Simulation summary

Calculations on a carbon dangling bond back-bonded to three silicon atoms near the interface of SiO$_2$ on the polar basal faces of 4H-SiC (model #2) (0.8 Å into the 4H-SiC from interface 2, the C face, (000-1), of 4H-SiC against SiO2, total charge 0, reaction: C• + H2 → C-H + H) with LC-ωPBE (remark: one path at one site in one model; the start is hardly a minimum; the same calculation in HSE06 missed its lab check) yield an energy of the initial state relative to the neutral dangling bond alone and H2 in the gas of 0.99 eV.